First-principles data

formula & symmetry & case & functional & remark & volume [Å³/atom] \\
\hline
monoclinic As1 In3 N1 Sb1 & Cm, #8 & 33% unlike-species pairs, Cm ordering & SevenNet-0 (machine-learned potential) & - & 26 \\
Ta2V2NbCr7Mo4 & I-42m & - & SevenNet-l3i5 (machine-learned potential) & - & 14 \\
cubic Fe1 Ni1 Ti1 Zn1 & F-43m, #216 & - & PET-OMat-S (machine-learned potential) & - & 12 \\
Zn4P6N12S & I-43m & -3% uniaxial strain along [111] & r²SCAN & - & 12 \\
trigonal Mn1 O6 Ra1 Te1 & P312, #149 & pressurized to 6 GPa & SCAN & - & 14 \\
cubic Cd1 Cr1 O6 Sn1 Sr1 & F-43m, #216 & - & GGA-PBEsol & - & 12 \\
tetragonal Pb4 S1 Sn1 Te4 & I4/mmm, #139 & uniaxial [001] strain of -2.4% & GGA-PBEsol & - & 31 \\
rhombohedral Al2 Ba1 Ge1 O6 & R-3, #148 & - & MACE-MPA-0+D3(BJ) (machine-learned potential) & - & 13 \\
tetragonal Ag6 Ga1 Zn1 & P4/mmm, #123 & - & HISS & - & 17 \\
tetragonal Mn1 Nd2 Re1 Sn2 & P-4m2, #115 & - & GGA-PBEsol & doubtful & 23 \\
YNbCN & P-6m2 & - & GGA-PBEsol & - & 12 \\
monoclinic Au2 Ba1 Bi1 Sb1 & P2$_{1}$/m, #11 & - & GGA-PBEsol & - & 27 \\